Calculated properties

MgBeSi2P4 [I-4], Ge on P's site by r2SCAN, against HSE06's band edges -> position of the defect's donor level below E_CBM 1.14 eV, acceptor transition level relative to the valence band maximum 1.34 eV, distance of the deepest charge transition level from the closer band edge 0.83 eV, defect emission peak energy 1.07 eV, classical barrier for nonradiative carrier capture 1.05 eV
Na2ZrGe2O7 [No. 2] by hybrid DFT (HSE06) -> theoretical VBM–CBM gap 5.68 eV
Pr2Tb3Si4 [No. 62] by DFT (r2SCAN) -> E_form -0.84 eV atom⁻¹
strontium hydroxide (Sr(OH)2) [No. 62] by HSE06+D3 -> theoretical minimum direct band gap 6.25 eV, theoretical E_g^SOC 6.07 eV, density ρ 3.59 g cm⁻³, decomposition energy ΔE_d (compound minus competing phases) -53 meV per atom
Rb2(N3)Br [No. 127] by hybrid DFT (HSE06) -> theoretical minimum direct band gap 5.22 eV, theoretical E_g^SOC 5.22 eV
Bi7CoSb24Se48 [No. 1] by r2SCAN+rVV10 -> density ρ 6.04 g cm⁻³, decomposition energy ΔE_d (compound minus competing phases) 40 meV per atom, atomization energy per atom 3.03 eV atom⁻¹, DOS at E_F 0.15 per eV per atom
nickel germanate (Ni2GeO4) [No. 227] by hybrid DFT (HSE06) -> V/N 9.9 Å³ per atom
Zn4V2O9 [P21], Na on Zn's site by the study of a defect in DD-RSH-CAM (with r2SCAN's lattice and size correction) -> DD-RSH-CAM donor ionization energy 4.92 eV, defect acceptor level above the VBM (DD-RSH-CAM) 2.08 eV, distance of the deepest charge transition level from the closer band edge, calculated with DD-RSH-CAM 2.08 eV
Mg2Te3O8 [C2/c] by r2SCAN for the defects, against the other code's G0W0 band edges -> p-type doping limit above the G0W0 VBM 1.79 eV, n-type Fermi-level limit below the G₀W₀ conduction band edge 1.39 eV
Zr4C2O [C2/m] by r2SCAN+rVV10 -> E_form -1.46 eV atom⁻¹
alpha-strontium cyanamide by the study of doping limits (r2SCAN+rVV10, against HSE06's band edges) -> p-type doping limit relative to the valence band maximum 1.23 eV
Hf2Rh3Cd [No. 164], (10-12) slab by DFT (r2SCAN) -> surface formation energy 1.71 J/m^2
TbBr [R-3m] by r2SCAN+rVV10 -> G-modulus 17 GPa, Young's modulus 42 GPa
K3Ta3O6(BO3)2 [No. 189] by hybrid DFT (HSE06) -> magnetic moment 0.00 μ_B/atom
Pb3Ti2O7 [No. 139] by vdW-DF-cx -> V/N 13.2 Å³ per atom
ordered TiSn0.5Si1.5 [No. 20] by DFT (r2SCAN) -> E_form -0.33 eV atom⁻¹
HoAgTeS [No. 156] by DD-r2SCANH (remark: 4f levels left out) -> theoretical VBM–CBM gap 2.32 eV
LaTh4N5 [No. 87] by DFT (r2SCAN) -> G-modulus 86 GPa, Young's modulus 222 GPa
Hf5Zr2N2 [No. 12], fluorine in an interstitial position by DFT (r2SCAN) -> binding energy for single-F insertion 3.78 eV, partial atomic volume of a single added F atom 3.7 Å3, difference in total cell magnetic moment (with minus without one interstitial F atom) 0.00 μB
Ti3Sn2O10 [P-421m], (110) surface by r2SCAN+rVV10 -> semilocal ionisation potential IP = E_vac − E_V 7.58 eV, semilocal EA 5.19 eV
NbNiSi [No. 62], (210) slab by RPBE -> hydrogen adsorption energy calculated with the RPBE functional -0.63 eV, sulfur adsorption energy calculated with the RPBE functional -1.87 eV, difference in energy of adsorption (H minus S) at the GGA-RPBE level 1.24 eV
ilmenite-type magnesium metastannate, missing oxygen atom by the study of a defect in DD-RSH-CAM (with r2SCAN+rVV10's lattice and size correction) -> DD-RSH-CAM donor ionization energy 2.29 eV, distance of the deepest charge transition level from the closer band edge, calculated with DD-RSH-CAM 2.57 eV
melilite-type La2Be2GeO7, neutral missing beryllium atom, beryllium chemical potential at its upper limit by DFT (r2SCAN) -> defect formation enthalpy ΔH_f 7.86 eV
Pr2Mn3Cu9As7 [No. 174] by DFT (r2SCAN) -> E_form -0.46 eV atom⁻¹
YCrOSe2 [No. 12] by DFT (r2SCAN) -> V/N 17.6 Å³ per atom
Ba12Al14O33 [No. 82] by hybrid DFT (HSE06) -> theoretical VBM–CBM gap 3.27 eV
CdIn4Sb4S [No. 160] by the study of doping limits (r2SCAN+rVV10, against HSE06's band edges) -> E_CBM − E_pin for n-type doping -0.17 eV, p-type doping limit relative to the valence band maximum -0.33 eV
HfVAs [No. 62], (210) slab by DFT (r2SCAN) -> surface formation energy 1.68 J/m^2
In4Se3S2 [No. 12] by r2SCAN+rVV10 -> density ρ 5.76 g cm⁻³, decomposition energy ΔE_d (compound minus competing phases) 58 meV per atom, atomization energy per atom 3.39 eV atom⁻¹, DOS at E_F 0.22 per eV per atom
Ni7InS16 [No. 148] by hybrid DFT (HSE06) -> theoretical VBM–CBM gap 0.00 eV
K2Cu2ZrTe4 [Fmm2] by r2SCAN+rVV10 -> V/N 28.9 Å³ per atom
K2NiP2 [No. 63] by DFT (r2SCAN) -> density ρ 2.71 g cm⁻³, decomposition energy ΔE_d (compound minus competing phases) -36 meV per atom, atomization energy per atom 3.21 eV atom⁻¹